First-principles data

r2SCAN+rVV10 run on bare β-Ga2O3(010), surface Ga atom (bonded to 3 O, and to Cl of the adsorbate; 0.1 Å below the adsorbate-free surface's top heavy atom; one of 4 alike) beside reacted Si2Cl6 (split into Cl4Si2 (on O) and 2 × Cl (on Ga)), coverage 0.73 per nm² (remark: the surface is metastable, as it has a lower form; other products may be lower) finished: shortest bond length Ga-O = 1.76 Å, longest bond length Ga-O = 1.89 Å, bond length Ga-Cl (to the adsorbate) = 2.35 Å
r²SCAN run on Ta2N (tantalum heminitride) [P-31m, no. 162], Na hopping between interstitial positions finished: Bader charge of Na (at the transition state) = 0.66 e, magnetic moment of Na (at the transition state) = 0 μB, relaxation volume (at the transition state) = 14.9 Å³, shortest Na-Ta distance (at the transition state) = 2.17 Å, shortest Na-N distance (at the transition state) = 2.34 Å
DD-RSH-CAM run on rhombohedral lanthanum aluminum oxide [R-3c, no. 167], substitutional Pt on the La site finished: zero phonon line (hole capture at charge -1) = 3.21 eV, relaxation energy (hole capture at charge -1) = 1.29 eV, mean phonon energy (hole capture at charge -1) = 63 meV, lower bound on the Huang Rhys factor (hole capture at charge -1) = 20.4, classical barrier to nonradiative capture (hole capture at charge -1) = 0.72 eV, emission peak if radiative (hole capture at charge -1) = 1.92 eV
r2SCAN+rVV10 run on a free-standing (100) film of 8 cation layers cut from tetragonal (P42/nmc) Hf0.5Zr0.5O2, indexed on a 3.6 × 3.6 × 5.2 Å cell, Hf and Zr in alternate planes, with 1 × (O replaced by NH) on each face per 37 Å² cell (remark: not checked against measurements; it may have no barrier to the lower form; only metastable) finished: spacing between cation layers 1 and 2 (counted from the surface, mean of both faces) = 1.506 Å, spacing between cation layers 2 and 3 (counted from the surface, mean of both faces) = 1.885 Å, spacing between cation layers 3 and 4 (counted from the surface, mean of both faces) = 1.813 Å, spacing between cation layers 4 and 5 (counted from the surface, mean of both faces) = 1.760 Å
LAK + defect scattering theory run on Al3Ta (tantalum trialuminide) [I4/mmm, no. 139], Ta monovacancy adjacent to N at an interstitial site, Strukturbericht D0_22 (remark: not checked against measurements; only the initial slope, as a whole at.% may add far less; spin-orbit coupling would change it) finished: residual resistivity in the dilute limit (averaged over directions) = 125 μΩ cm per at.%
PBEsol ΔSCF on r2SCAN+rVV10 geometries run on bare AlN(10-10), F atom (bonded to C, and to Al of the surface; F-C 1.43 Å, F-surface Al 1.97 Å) of intact adsorbed hexafluoroacetylacetone (enol), coverage 1.08 per nm² (remark: not checked against measurements; at best metastable, as a reacted form is lower) finished: core-level F 1s binding-energy shift (relative to F bonded to C in gaseous Hhfac, a mean over 3 such atoms) = -0.67 eV
harmonic transition-state theory on RPBE//rev-vdW-DF2 run on the reaction Al(CH3)2(Cp)* → Al(CH3)2* + (Cp)* on Al/Ir-terminated IrAl(110) (remark: an adsorbate's ring lies on the surface, and has nearly left its metal) finished: log10 of the forward rate constant in s⁻¹ (200 °C) = 8.7, log10 of the forward rate constant in s⁻¹ (300 °C) = 9.5, log10 of the forward rate constant in s⁻¹ (400 °C) = 10.2
HSE06 run on monoclinic hafnium dioxide, substitutional Pd on the Hf site, charge +1, spin 1/2, about C1 symmetry, nucleus: Hf with 7 O at 2.04 to 2.26 Å, 4.73 Å from the atom with the most spin (remark: hardly checked against measurements for such a metal; the isotropic part lacks core polarization) finished: isotropic ¹⁷⁷Hf hyperfine coupling a = 0.34 MHz, axial ¹⁷⁷Hf hyperfine coupling b (A∥ = a + 2b) = 0.56 MHz